{"compound": "RbNaCdTe2", "space_group": "P2/c, monoclinic", "method": "BLYP", "remark": "doubtful: it includes the strain energy of another functional's geometry", "configurational energy (I-4m2 ordering taken as zero) [meV/atom]": -2.216}
{"compound": "Al4Bi2SeS", "space_group": "I-4m2, tetragonal", "method": "SevenNet-0 (machine-learned potential)", "wavenumber of the lowest-lying optical phonon at the Brillouin zone centre (negative if imaginary) [cm^-1]": -215.9}
{"compound": "SrPd2CdAl", "space_group": "I-4m2, tetragonal", "method": "PET-OMat-S (machine-learned potential)", "volume [Å^3/atom]": 22}
{"compound": "BaPdSe3", "space_group": "P6_3/mmc, hexagonal", "method": "PBEsol", "electronic density of states near the Fermi level (within about 0.2 eV) [states/eV per atom]": 0.491, "elastic stiffness constant C11 [GPa]": 55.92, "elastic stiffness constant C12 [GPa]": 37.34, "elastic stiffness constant C13 [GPa]": 30.46, "elastic stiffness constant C33 [GPa]": 53.38, "elastic stiffness constant C44 [GPa]": -13.79}
{"compound": "Ca2CrTaO6", "space_group": "C2/m", "method": "HSE06", "maximum spin magnetic moment on a single atom [μ_B]": 2.819}
{"compound": "Mg4Pt2GaGe", "space_group": "P-6m2, hexagonal", "method": "r2SCAN", "electronic density of states near the Fermi level (within about 0.2 eV) [states/eV per atom]": 0.148}
{"compound": "Ta5Fe4Cu", "space_group": "P4/mmm, tetragonal", "method": "optB88-vdW", "electronic density of states near the Fermi level (within about 0.2 eV) [states/eV per atom]": 0.770, "DOS spin polarization near E_F [%]": 49.05, "maximum spin magnetic moment on a single atom [μ_B]": 1.070}
{"compound": "W2Sn3SSe9", "space_group": "P3m1", "method": "r2SCAN+rVV10", "electronic density of states near the Fermi level (within about 0.4 eV) [states/eV per atom]": 0.261}
{"compound": "Pd3Fe7", "space_group": "C2/m, monoclinic", "system": "spin-restricted", "method": "LDA", "theoretical band gap [eV]": 0.0}
{"compound": "NiCr2TiO6", "space_group": "R3, rhombohedral", "method": "r2SCAN", "elastic stiffness constant C33 [GPa]": 328.9, "elastic stiffness constant C44 [GPa]": 115.3, "maximum spin magnetic moment on a single atom [μ_B]": 2.590, "polycrystalline Poisson's ratio ν (Hill average)": 0.297, "v_L (polycrystal) [km/s]": 8.364, "transverse elastic wave velocity in the polycrystal [km/s]": 4.494}
{"compound": "Mg5HgS4Se2", "space_group": "P3m1", "system": "-4.5% biaxial strain in the (11-20) plane, other dimensions held", "method": "MACE-MPA-0 (machine-learned potential)", "energy relative to the unstrained structure [meV/atom]": 37.19, "average in-plane stress (tensile positive) [GPa]": -5.632}
{"compound": "Cu2InSn", "space_group": "Amm2, orthorhombic", "method": "HSE06", "remark": "doubtful: it includes the strain energy of another functional's geometry", "E − E(Pmmn) [meV/atom]": 15.31}
{"compound": "Pd10AlGaAs2", "space_group": "I4/mmm, tetragonal", "method": "HSE06", "compression modulus [GPa]": 169}
{"compound": "Nb4Zn3", "space_group": "P6/mmm, hexagonal", "method": "HSE06", "elastic stiffness constant C33 [GPa]": 329.2, "elastic stiffness constant C44 [GPa]": 89.78, "polycrystalline Poisson's ratio ν (Hill average)": 0.231, "v_L (polycrystal) [km/s]": 6.102, "transverse elastic wave velocity in the polycrystal [km/s]": 3.611, "Debye temperature Θ_D from the average sound velocity [K]": 471.6}
{"compound": "HgZn2SeTe2", "space_group": "C222, orthorhombic", "method": "r2SCAN-L", "remark": "doubtful: it includes the strain energy of another functional's geometry", "ΔE_f [eV atom⁻¹]": -0.3}
{"compound": "CdSn3O4", "space_group": "P4mm", "method": "LDA", "theoretical minimum direct band gap [eV]": 1.244}